Simulation summary

When BaCu6P4 (I4/mmm, tetragonal) is calculated with DFT-r2SCAN, the interband contribution to ε2 at 0.5 eV is 58, the interband contribution to ε2 at 0.75 eV is 35, the interband contribution to ε2 at 1 eV is 31, the interband contribution to ε2 at 1.25 eV is 17, the interband contribution to ε2 at 1.5 eV is 9.4 and the interband contribution to ε2 at 2 eV is 1.4. When Ti2Ta3B6 (Cmmm, orthorhombic) is calculated with DFT-r2SCAN, the interband contribution to ε2 at 0.5 eV is 51, the interband contribution to ε2 at 0.75 eV is 45, the interband contribution to ε2 at 1 eV is 36, the interband contribution to ε2 at 1.25 eV is 30, the interband contribution to ε2 at 1.5 eV is 27 and the interband contribution to ε2 at 2 eV is 18. We ran DFT-r2SCAN on ScHfRuRh (P4mm, tetragonal) and found that its interband contribution to ε2 at 0.5 eV is 61, its interband contribution to ε2 at 0.75 eV is 43, its interband contribution to ε2 at 1 eV is 39, its interband contribution to ε2 at 1.25 eV is 34, its interband contribution to ε2 at 1.5 eV is 28 and its interband contribution to ε2 at 2 eV is 14. We ran DFT-r2SCAN on Hf2InP (R3m, rhombohedral) and found that its interband contribution to ε2 at 0.5 eV is 30, its interband contribution to ε2 at 0.75 eV is 27, its interband contribution to ε2 at 1 eV is 27, its interband contribution to ε2 at 1.25 eV is 25, its interband contribution to ε2 at 1.5 eV is 22 and its interband contribution to ε2 at 2 eV is 19. When ScHfZn4 (F-43m, cubic) is calculated with DFT-r2SCAN, the interband contribution to ε2 at 0.5 eV is 66, the interband contribution to ε2 at 0.75 eV is 58, the interband contribution to ε2 at 1 eV is 46, the interband contribution to ε2 at 1.25 eV is 36, the interband contribution to ε2 at 1.5 eV is 30 and the interband contribution to ε2 at 2 eV is 15. We ran DFT-r2SCAN on Mg2NiPd (Fm-3m) and found that its interband contribution to ε2 at 0.5 eV is 31, its interband contribution to ε2 at 0.75 eV is 22, its interband contribution to ε2 at 1 eV is 19, its interband contribution to ε2 at 1.25 eV is 17, its interband contribution to ε2 at 1.5 eV is 14 and its interband contribution to ε2 at 2 eV is 14. We ran DFT-r2SCAN on CaAu11Al (C2/m) and found that its interband contribution to ε2 at 3 eV is 8.0 and its interband contribution to ε2 at 5 eV is 5.1. We ran DFT-r2SCAN on Pd5GaSb (P4/mmm, tetragonal) and found that its interband contribution to ε2 at 0.5 eV is 21, its interband contribution to ε2 at 0.75 eV is 31, its interband contribution to ε2 at 1 eV is 62, its interband contribution to ε2 at 1.25 eV is 62, its interband contribution to ε2 at 1.5 eV is 48 and its interband contribution to ε2 at 2 eV is 26. When LaRh5SnP2 (P4/mmm, tetragonal) is calculated with DFT-r2SCAN, the interband contribution to ε2 at 3 eV is 12 and the interband contribution to ε2 at 5 eV is 7.2. We ran DFT-r2SCAN on Sr4Tl2N (I41/amd, tetragonal) and found that its interband contribution to ε2 at 3 eV is 8.7 and its interband contribution to ε2 at 5 eV is 3.6. We ran r²SCAN+rVV10 on Ga2BiAs (R3m) and found that its interband contribution to ε2 at 0.5 eV is 5.0, its interband contribution to ε2 at 0.75 eV is 3.4, its interband contribution to ε2 at 1 eV is 4.3, its interband contribution to ε2 at 1.25 eV is 8.0, its interband contribution to ε2 at 1.5 eV is 11 and its interband contribution to ε2 at 2 eV is 13. When Zr4ON (C2/c) is calculated with DFT-r2SCAN, the interband contribution to ε2 at 3 eV is 12 and the interband contribution to ε2 at 5 eV is 6.5. We ran DFT-r2SCAN on Sr2Au2In (C2/c, monoclinic) and found that its interband contribution to ε2 at 0.5 eV is 75, its interband contribution to ε2 at 0.75 eV is 58, its interband contribution to ε2 at 1 eV is 38, its interband contribution to ε2 at 1.25 eV is 26, its interband contribution to ε2 at 1.5 eV is 21 and its interband contribution to ε2 at 2 eV is 10. When La2PdCu4Ge3 (P-4m2, tetragonal) is calculated with DFT-r2SCAN, the interband contribution to ε2 at 3 eV is 11 and the interband contribution to ε2 at 5 eV is 7.4. We ran DFT-r2SCAN on NaIr2Ga2 (P4/mbm, tetragonal) and found that its interband contribution to ε2 at 3 eV is 7.4 and its interband contribution to ε2 at 5 eV is 9.2. When Ti3TaGe2C2 (P3m1, trigonal) is calculated with DFT-r2SCAN, the interband contribution to ε2 at 3 eV is 15 and the interband contribution to ε2 at 5 eV is 13.